Calculated properties

- trigonal Ba₆Ru₃O₁₄ in P3: DFT (r2SCAN) states at the Fermi level 0.39 per eV per atom
- orthorhombic BiCoFeO₅ in Pbam: r²SCAN+U shear modulus 70.5 GPa, Young's modulus 185 GPa, Poisson ratio 0.31, density 7.52 g/cm³, hydrostatic bulk modulus 158 GPa, universal anisotropy index 0.39
- tetragonal Ca₃La in P4/nmm: DFT (r2SCAN) resistivity times mean free path along worst axis 34.0 ×10⁻¹⁶ Ω m²
- trigonal Sr₃OS₂ in P3̄m1: DFT (r2SCAN) quadrupole coupling size (S) 2.63 MHz, highest NQR line (S) 1.32 MHz